Crystal & Case & Method & Remark & Result \\
\hline
product-side complex along the gas-phase abstraction path from MoOF$_{4}$ + CH$_{3}$ to MoOF$_{3}$ + CH$_{3}$F & doublet & ωB97X-D3(BJ) & - & S − S(separated reactants) at 298 K and 1 bar -108.9 J/(mol K); Hirshfeld charge of the first reactant fragment -0.26 e; excess of spin-up over spin-down electrons on the first reactant's atoms 1.00 \\
antipolar orthorhombic (Pbca) ZrO2 with Al on 12.5% of the cation sites and Nb on 12.5% of the cation sites & stress-free, one quasi-random Zr24Al4Nb4O64 cell & DFT (PBEsol) & not checked against measurements & shortest cell edge in the pseudocubic setting 4.952 angstrom; middle pseudocubic lattice parameter 5.024 angstrom; length of the longest pseudocubic cell edge 5.185 angstrom \\
Si(001)-2x1:H containing one P atom in the subsurface position right below the reaction site & reaction Si3H8(g) + H* → SiH3* + Si2H6(g) (exchange with a surface group; the molecule's Si atom gives one of its own H atoms to the leaving group, and takes the surface's) at a surface Si atom, 2.36 nm² cell & r2SCAN+rVV10 & other bonds change too & Si–Si distance for the bond formed in the reaction, in the product 2.34 angstrom; length of the newly formed Si-H bond in the product 1.49 angstrom \\
yttrium-doped wurtzite Al$_{0.75}$Sc$_{0.25}$N (16.7% of cation sites) & stress-free, one quasi-random Al28Sc12Y8N48 cell & HSE06 hybrid DFT & the same calculation in r2SCAN+rVV10 missed its lab check & thickness-extensional coupling factor squared, k_t² 21.4 % \\